First-principles data

Mo(CH2CHCH2)* + O* → Mo* + CH2CH(CH2)O* on Mo(110) | rev-vdW-DF2 (remark: this method puts whole depositions too far uphill) | reaction energy relative to isolated adsorbed species, without coadsorbate interactions: 1.80 eV
CH2C(O)CHC(CH2)O* → CH2C(CH)O* + CH2CO* on Ru(10-15) | RPBE//rev-vdW-DF2 (remark: not checked against measurements) | reaction energy relative to isolated adsorbed species, without coadsorbate interactions: 0.35 eV
a-HfO2 slab with 6.7 surface OH per nm², reaction Hf(NEtMe)4 → HfC12H32N4(H)* (in which the surface's O-H bond parts, with what it took from the surface in brackets; Hf(NEtMe)4 = tetrakis(ethylmethylamido)hafnium) at a full inhibitor layer of butanethiol (bound by BuSH + OH* → C4H9S* + H2O; 3.3 per nm²), 1.19 nm² cell | ωB97M-V//r2SCAN+rVV10 (remark: not checked against measurements; one patch of a glass that a learned potential made) | adsorbed-product state energy with respect to the isolated reactants: -1.87 eV
H-covered Ge(001)-2×1, reaction SiH2(g) + H* → SiH3* (insertion in a surface bond) at a surface Sn atom next to Ge, 2.56 nm² cell | HSE06-D3(BJ)//r2SCAN+rVV10 (remark: not checked against measurements; a structure isn't fully relaxed) | E(product) − E(separated reactants): -3.19 eV